Formula & Symmetry & System & Theory & Remark & Result \\
\hline
silicon-I & - & Ge$_{\mathrm{Si}}$–Zn$_{\mathrm{Si}}$ pair, charge -1, spin 1/2, about Cs symmetry, nucleus: Si with 4 Si at 2.35 to 2.36 Å, 3.81 Å from the atom with the most spin & DD-PBE0 on HSE06 geometries & sensitive to the k-mesh & net spin within the atom's Voronoi cell 0.031 electrons \\
defect-free O site near the all-amorphous interface of SiO$_2$ on InGaZnO$_4$ & - & 1.5 Å into the amorphous SiO2 from interface 2, total charge +1, reaction: among the atoms of O-H, a step that breaks Ga-O, Zn-O, Zn-O and O-H and forms Ga-O and O-H & DFT-HSE06 & one path at one site in one model; an end point may not be fully relaxed; the path dips below its start; not checked against measurements & energy difference between final and initial states, E$_f$ − E$_i$ 0.14 eV \\
gas-phase dissociative electron attachment e⁻ + Ru(dmbd) → Ru⁻ + dmbd & - & dmbd: 2,3-dimethylbutadiene & ωB97M-V//ωB97X-D3(BJ) & not checked against measurements; an atom's spin-orbit lowering may be too small & thermochemical threshold at 0 K 1.41 eV \\
IGZO (InGaZnO$_4$) & P2/m, no. 10 & Mg$_{\mathrm{Zn}}$–O$_{\mathrm{i}}$ pair, Ga and Zn ordered in rows, charge +1, spin 1/2, about Cs symmetry, nucleus: Zn with 4 O at 1.98 to 2.00 Å, 3.08 Å from the atom with the most spin, mean of 2 alike & r²SCAN on HSE06 geometries & - & eQV_zz/h (⁶⁷Zn) 5.39 MHz; net spin within the atom's Voronoi cell 0.000 electrons \\
gaseous CH2F & - & name: fluoromethyl radical & ωB97M-V//ωB97X-D3(BJ) & - & C 2p weight in the hole orbital created by vertical ionization 80 %; F 2p weight in the hole orbital created by vertical ionization 15 %; r$_{rms}$ of the orbital vacated on vertical ionisation 1.2 Å \\
the gas-phase reaction CH3C(NH)NH2 → NH2CNH + CH3 & - & - & a collision-limit estimate on CCSD(T)//PBE0-D3(BJ) with Lindemann falloff & not checked against measurements & log10(k$_{max}$ / s⁻¹) at 300 °C in 100 Pa N$_2$, with k$_{max}$ an upper bound on the rate constant -15.5 \\
gas-phase reaction SiF3(NHMe) → SiF3 + NHMe & - & - & r²SCAN-D4//PBE0-D3(BJ) & not checked against measurements & BDE at 298 K 434.5 kJ/mol \\
vacuum-separated ZrO$_2$ (101) slab containing 8 cation planes and constructed from the non-centrosymmetric orthorhombic structure (space group Pca2_1) & - & polar c direction, ε$_∥$ = -3% (biaxial), each 35 Å² cell carrying 1 extra OH⁻ on its positive surface and 1 extra H⁺ on its negative surface & HSE06 on r²SCAN+rVV10 geometries & not checked against measurements; rough, as the bare film leaves this phase & ΔE per surface charge pair added by H$_2$O uptake, vs. the bare slab (negative if favorable) -2.274 eV \\